Within r²SCAN+U, YCrTeO6(0001) surface [P-31c] is found to have a surface energy γ of 1.5 J m-2. The (001) surface of CsKIn2Sb8 [Pmn21] was studied in r²SCAN+rVV10, where its surface energy γ equals 0.5 J m-2. LiGe2Br5(071) surface [Imm2] was studied in r²SCAN+rVV10, where its surface energy γ equals 0.1 J m-2. Sr2Te7O16(2-1-11) surface [P3] was studied in r2SCAN meta-GGA (remark: perhaps lowered by a distortion), where its surface energy γ equals 0.2 J m-2. Au2SbAsTe2(001) surface [P21] was studied in r²SCAN+rVV10, where its surface energy γ equals 0.2 J m-2. Within r2SCAN meta-GGA, ZnRuO4(110) surface [P2/c] is found to have a surface energy γ of 0.7 J m-2. The (0001) surface of rhombohedral Sb [R-3m] was studied in r²SCAN+rVV10, where its surface energy γ equals 0.3 J m-2. Within r2SCAN meta-GGA, NdCrGeO5(111) surface [Pbam] is found to have a surface energy γ of 1.6 J m-2. Within r2SCAN meta-GGA, YWN3(100) surface [Pna21] is found to have a surface energy γ of 1.3 J m-2. Nb5TcNi2B6(311) surface [Amm2] (no spin) was studied in r2SCAN meta-GGA, where its surface energy γ equals 3.0 J m-2. ZnThF6(10-10) surface [R-3m] was studied in r2SCAN meta-GGA (remark: perhaps lowered by a distortion), where its surface energy γ equals 0.4 J m-2. Mg3InSb5Se6S6(010) surface [Cm] was studied in r2SCAN meta-GGA, where its surface energy γ equals 0.5 J m-2.